compound	space group	functional	vacuum level difference across the freestanding monolayer [eV]
PtSb₄Si₄Te₁₁	#1	r2SCAN+rVV10	0.04
Sb₂TeSe₂	#160	r2SCAN+rVV10	0.55